Calculated properties

formula	symmetry	system	functional	remark	result
La2Pd3PtAgGa3	Cm	under biaxial strain of -3% in the (001) plane	r2SCAN	doubtful: it relaxed to a cell whose proportions differ from the given one's by over 8%	density of states within about 0.4 eV of the Fermi level 0.538 states/eV per atom; energy relative to the unstrained cell 4.471 meV/atom; mean in-plane stress, positive in tension -0.599 GPa
AlBNSb	P3m1	at a pressure of 4 GPa	r2SCAN+rVV10	-	density of states within about 0.4 eV of the Fermi level 0.143 states/eV per atom
FeNi7B4	Cmm2	-	HSE06	-	density of states within about 0.4 eV of the Fermi level 0.238 states/eV per atom; spin polarisation near the Fermi level -11.48 %; largest spin moment on one atom 3.031 μB
FePdPt2Ni4	P-4m2	at a pressure of 6 GPa	mBEEF	-	density of states within about 0.4 eV of the Fermi level 0.770 states/eV per atom; spin polarisation near the Fermi level -58.68 %; largest spin moment on one atom 3.212 μB
Y8Te3	R-3m	at a pressure of 2 GPa	PBEsol	-	density of states within about 0.4 eV of the Fermi level 1.075 states/eV per atom
Ga4NP2As	P3m1	P3m1 order with 20% unlike pairs	r2SCAN	-	density of states within about 0.4 eV of the Fermi level 0.050 states/eV per atom
HfZr7C4P	R3m	-	MS-PBEl	-	density of states within about 0.4 eV of the Fermi level 0.384 states/eV per atom
NbSe2	Pa-3	-	LDA (VWN)	-	density of states within about 0.4 eV of the Fermi level 1.135 states/eV per atom
TaNb2WCo8	P3m1	-	HSE06	-	density of states within about 0.4 eV of the Fermi level 0.735 states/eV per atom
Cr6Al2GaB6	C2/m	under biaxial strain of +3% in the (100) plane, other dimensions fixed	OFR2	-	density of states within about 0.4 eV of the Fermi level 0.662 states/eV per atom
AgInSe2	R-3m	-	MS1	-	density of states within about 0.4 eV of the Fermi level 0.291 states/eV per atom
Ti6NbAl5	P2/m	applied [100]–[010] shear of +1.5%	LDA	-	density of states within about 0.4 eV of the Fermi level 0.862 states/eV per atom
La8Pd2Ag	C2/m	-	PBEsol	-	density of states within about 0.4 eV of the Fermi level 1.061 states/eV per atom
Fe3N2	I4/mmm	collinear AFM, moments changing sign from one (110) plane to the next	PBEsol+SOC	-	density of states within about 0.4 eV of the Fermi level 1.079 states/eV per atom; largest spin moment on one atom 2.464 μB; largest orbital moment on one atom, in size 0.045 μB
TiPt3S4Se4	P3m1	at 1 GPa	rev-vdW-DF2	-	density of states within about 0.4 eV of the Fermi level 0.327 states/eV per atom
AgFe4MnSe8	F-43m	-	SCAN+rVV10	not the ground state	density of states within about 0.4 eV of the Fermi level 0.628 states/eV per atom; spin polarisation near the Fermi level 17.30 %; largest spin moment on one atom 4.227 μB
CsMnOsO6	P-31m	-	WC	-	density of states within about 0.4 eV of the Fermi level 0.406 states/eV per atom; spin polarisation near the Fermi level 22.84 %; largest spin moment on one atom 1.791 μB
C20H16Br4FeS8Se8	P-1	under biaxial strain of -2.4% in the (010) plane	LDA	-	density of states within about 0.4 eV of the Fermi level 0.117 states/eV per atom; spin polarisation near the Fermi level -41.38 %; largest spin moment on one atom 3.482 μB
defect pyrochlore PbSnO3	-	at a pressure of 6 GPa	r2SCAN+SOC	-	density of states within about 0.4 eV of the Fermi level 0.498 states/eV per atom
Mo3RuIrPt	Amm2	uniaxially strained by +2.4% along [001]	revTPSS	-	density of states within about 0.4 eV of the Fermi level 0.801 states/eV per atom
BaNbP2O8	P-3m1	applied [0001]–[1-100] shear of +2.25%	PBEsol	doubtful: a missing or small moment may come from starting with too little spin, or none	density of states within about 0.4 eV of the Fermi level 0.361 states/eV per atom
TaAg2Al2Ge	I4/mmm	-	HISS+SOC	-	density of states within about 0.4 eV of the Fermi level 0.274 states/eV per atom
HfCo4Ge6	I-42m	uniaxially strained by +1% along [110]	PBEsol	-	density of states within about 0.4 eV of the Fermi level 0.526 states/eV per atom; energy relative to the unstrained cell 0.377 meV/atom; uniaxial stress, positive in tension 0.958 GPa
SrPd4O8	R-3m	under biaxial strain of -3% in the (0001) plane	BEEF-vdW	doubtful: the average over energy may be far from the value at the Fermi level itself, and can even change the other way	density of states within about 0.4 eV of the Fermi level 0.886 states/eV per atom